Computed values

Q: What does r2SCAN+rVV10 give for Ag5InO4 [P2/m]?
A: The electronic DOS in a window of about ±0.2 eV centered on the Fermi energy is 0.376 states/eV per atom.

Q: What does r2SCAN give for CaPdAl6 [#123] ((001) in-plane biaxial strain of -0.8%)?
A: The electronic DOS in a window of about ±0.2 eV centered on the Fermi energy is 0.276 states/eV per atom, the strain energy per atom is 0.520 meV per atom and the average in-plane stress (tensile positive) is -0.750 GPa.